the reaction AlH3* → AlH2* + H* on Al/Cu-terminated θ-CuAl2(101) | r2SCAN+rVV10//rev-vdW-DF2 (remark: this method puts whole depositions too far uphill) | ΔE_rxn (species adsorbed separately) -0.24 eV
Ir(acac)3-based thermal ALD of iridium on iridium (211) with B2H6 as the reactant gas, doses: 10 Pa for 2 s then 100 Pa for 10 s, with 5 s purges, acac: acetylacetonate | a mean-field microkinetic model on RPBE//rev-vdW-DF2 (worse than guessing on published processes) (remark: this model missed its lab check; every site acts as a step edge in the model; the model has no sink for the precursor's carbon, so any that stays limits growth; saturation is unsure, as dense layers rebuild the surface; no growth of Ir, with solid B favoured; that may be false, as this functional puts deposition too far uphill) | net areal density of Ir atoms added per cycle at 100 °C 0.00 atoms/nm² | net areal density of Ir atoms added per cycle at 200 °C 0.00 atoms/nm² | net areal density of Ir atoms added per cycle at 300 °C 0.00 atoms/nm² | net areal density of Ir atoms added per cycle at 400 °C 0.00 atoms/nm²
amorphous mixed oxide of indium, gallium and zinc in the atomic proportions 1:3:6, Ga atom (bonded to 4 O; 3.49 Å from the defect) at an O vacancy holding one H (charge +1; as H on metal; the missing O was bonded to 2 Ga and 2 Zn; nearest metals Zn at 1.8 Å, Ga at 1.9 Å, Ga at 2.4 Å, Zn at 2.4 Å and Ga at 3.5 Å) | LAK on r2SCAN geometries (remark: such values missed their lab check; a learned potential made the glass) | C_Q (e²qQ/h) of ⁷¹Ga -18.8 MHz
wurtzite Al0.75Sc0.25N with As on 8.33% of the anion sites, stress-free, one quasi-random Al36Sc12N44As4 cell, lowest unconstrained path found for polarization reversal in 48 formula units | r2SCAN+rVV10 (remark: not checked against measurements) | ferroelectric switching barrier 74.4 meV per formula unit
bare (110)-oriented W, band of the rock of CH2 bonded to C and Ru (mixed with the rock of CH3 bonded to C; C-C stretch of CH3 bonded to C; the higher in wavenumber of 2 such; one mode per cell) at the reacting site after the step Ru(dmbd)(CO)3 → Ru(dmbd)(CO)2* + CO* (dmbd = 2,3-dimethylbutadiene), simulation cell of 1.1 nm² | DFT (PBEsol) (remark: such values missed their lab check in r2SCAN+rVV10; the product may have lower forms) | wave number (harmonic) 1162 1/cm
wurtzite CdSe (P63mc) with I on 6.25% of the Se sites (1.1×10²¹ cm⁻³), periodic array of neutral dopants, at the undoped r2SCAN+rVV10 lattice, no spin-orbit coupling | TASK on r2SCAN geometries (remark: not checked against measurements) | EV(doped) − EV(undoped) with the host cores aligned -0.039 eV | valence-band-edge spectral weight after doping 89 % | I character at the top of the valence band 0.8 % | change in CBM energy due to doping, with the host atom cores as reference -0.111 eV | CBM spectral weight 97 % | I character of the CBM 1.2 %
alpha-quartz SiO2 (P3_221, trigonal), oxygen-site sulfur next to silicon-site boron, charge 0, spin 1/2, about C1 symmetry, nucleus: O with 2 Si at 1.61 to 1.62 Å, 2.96 Å from the atom with the most spin | DD-PBE0 on HSE06 geometries | isotropic hyperfine parameter a for ¹⁷O -2.44 MHz | electron–nuclear dipolar coupling constant T for ¹⁷O (A∥ = A_iso + 2T) -3.08 MHz | ¹⁷O quadrupolar coupling constant CQ -5.28 MHz | net unpaired spin inside the atomic Voronoi polyhedron 0.017 electrons
hydrolysis of the Si–O bond of Si(CH3)2(OH)-OH (a low-k organosilicate cluster model) in aqueous solution, 3 additional explicit water molecules, pure water, associative mechanism | ωB97M-V/C-PCM//B3LYP-D4 (remark: this method missed its lab check) | Δ‡G at 25 °C (greatest increase from the reactants or any preceding local minimum) 141.1 kJ mol⁻¹ | log10(k_Eyring/s⁻¹) per bond at 25 °C in pure water -11.9